Computed values

compound, symmetry, system, method, remark, result, experiment
rocksalt ZrN, Fm-3m, uniaxial [111] strain of +2%, rSCAN, -, computed Eg 0.0 eV, "unstrained ZrN (NaCl type, Fm-3m): band gap 0 eV (a metal, no gap)"
Al1 In3 N8 Sc2 Y2, P2, "under uniaxial strain of +1.5% in the [001] direction, other dimensions fixed", B3LYP, -, computed Eg 2.4 eV, -
S1 Se3 Sn1 Zr1, -, ultrathin sheet, HSE, doubtful, VBM depth below vacuum 6.5 eV, -
Tl2CsScF6, I4/m, at 2 GPa, r2SCAN0, -, computed Eg 6.2 eV, -
F3 Hg1 Rb1, Pm-3m, "(001) biaxial strain, ε∥ = +3%, ε⊥ = 0", GGA-PBE, -, computed min. direct gap 2.246 eV, -
Cs3Cu8Se6, C2/m, -0.5% biaxial strain in the (001) plane, GGA-PBEsol, -, longest Cu–X distance (X = first-shell neighbor) 3.007 angstrom; out-of-plane strain normal to (001) 0.266 %, -
ZrSnSe4, -, "sheet, -2.4% uniaxial strain in its plane, at right angles to a shortest lattice vector", SevenNet-0 (machine-learned potential), -, elastic strain energy 2.221 meV/atom; uniaxial membrane stress (negative in compression) -0.693 N/m, -
Ge1 O7 Si1 Y2, Cm, uniaxial [001] strain of +1.5%, vdW-DF-cx, doubtful, hole effective mass (harmonic mean over directions) 3.572 m0, -
Ca2 Cl5 Hf2 Sn1, Immm, -, GGA-PBE, -, cell volume per atom 25 A^3/atom, -
InN, F-43m, -3% biaxial strain in the (001) plane, LDA, -, elastic strain energy 13.16 meV/atom; direction-averaged in-plane stress σip (positive for tension) -4.651 GPa, -
Ge1 Si2 Ti2 Zr1, Cmmm, at a pressure of 15 GPa, GGA-PBE, -, unit-cell edge length a 3.665 angstrom; b-axis length 4.270 angstrom; c lattice constant 11.25 angstrom; mass density 5.957 g/cm3; mean nearest-neighbour (NN) spacing 2.579 angstrom; shortest Zr–neighbor distance in the first coordination shell 2.710 angstrom, -
Ti2PtAl5, P2, -, PET-OMat-S (machine-learned potential), -, minimum optical phonon frequency ω_min at the Γ point (imaginary modes negative) 68.94 1/cm, -
Cl8 Sb1 Ta1, Cmmm, at a pressure of 1 GPa, optB88-vdW, -, hole effective mass (harmonic mean over directions) 1.127 m0, -
Mo1 Nb1 Si4 Ti2, Pmm2, -, r²SCAN, -, mean density of states in a window of roughly ±0.2 eV centred on EF 0.421 states/eV per atom, -
Al2 Mo1 O6, P42/mnm, -, GGA-PBE, -, cell volume per atom 10 A^3/atom, -
As2 Bi2 Ga1 In3, P-4m2, cell parameters taken from In3GaAs2Sb2, MACE-MPA-0+D3(BJ) (machine-learned potential), without LO-TO splitting, highest optical phonon frequency at Γ 229 1/cm, -
Co1 Pt1, Pm-3m, -, GGA-PBEsol, without LO-TO splitting, highest optical phonon frequency at Γ 208 1/cm, -
B2 CoAl, Pm-3m, +2.25% uniaxial strain along [001], PET-MAD-S 1.6 (machine-learned potential), -, minimum optical phonon frequency ω_min at the Γ point (imaginary modes negative) 345.1 1/cm, -
Be2 C2 Ta1 V1, P-6m2, cell parameters taken from Be2TaVB2, GGA-PBEsol, -, mean density of states in a window of roughly ±0.2 eV centred on EF 0.481 states/eV per atom, -
B6 N5 P1, Cm, "(010) biaxial strain, ε = -1%", HSE06@PBE, -, computed Eg 2.4 eV, -
C3 Nb1 Ta1 Ti1, Pm, shear strain of +1.5% between the [001] and [100] directions, GGA-PBEsol, -, mean density of states in a window of roughly ±0.4 eV centred on EF 0.320 states/eV per atom; elastic strain energy 1.896 meV/atom; shear stress σs 3.822 GPa, -
B4 Cr4 Fe1 Mn1, P4/m, uniaxial [001] strain of +1.5%, LDA, -, computed Eg 0.0 eV, -
Ag2 H2 Pt1, Immm, uniaxial [010] strain of +0.75%, PET-MAD-S 1.6 (machine-learned potential), -, cell volume per atom 12 A^3/atom, -
Co2 Ge1 Si1, P21, "(001) biaxial strain, ε∥ = +3%, ε⊥ = 0", GGA-PBEsol, -, computed Eg 0.0 eV, -
Cu2 F6 Mn1, P21/c, -, PBE+U, -, largest atomic spin magnetic moment 4.550 μ_B, -
wurtzite AlN, -, uniaxial [0001] strain of +1.6%, LDA, -, computed Eg 4.4 eV, "unstrained AlN (2H, P63mc): band gap 6.2 eV (300 K)"
Al1 Ga1 In6 S8, Amm2, "(010) biaxial strain, ε = -1.2%", MACE-MPA-0 (machine-learned potential), -, elastic strain energy 1.275 meV/atom; direction-averaged in-plane stress σip (positive for tension) -0.630 GPa, -
B2 MgTl, Pm-3m, "(001) biaxial strain, ε = +1.5%", r²SCAN, -, mean density of states in a window of roughly ±0.2 eV centred on EF 0.353 states/eV per atom; avg. Fermi velocity vF 13.78 10⁵ m/s; direction-averaged in-plane stress σip (positive for tension) 0.765 GPa, -
Mo2 S3 Se1, -, "ultrathin sheet, biaxially strained in plane by +1%", GLLB-SC, -, effective mass of electrons 0.45 m0, -
C2 Si1 Zr1, P63mc, "(0001) biaxial strain, ε∥ = +3%, ε⊥ = 0", HSE, -, computed Eg 1.7 eV, -
F4 Pb1 Sn1, C2221, initial structure: C2221 (form 1), HSE06@PBE, -, computed Eg 4.1 eV, "F4 Pb1 Sn1 (fluorite, Fm-3m): band gap 3.5 eV (quenched to room temperature)"
O3 Ru1 Ti1, R3c, -, PW91, -, cell volume per atom 10 A^3/atom, -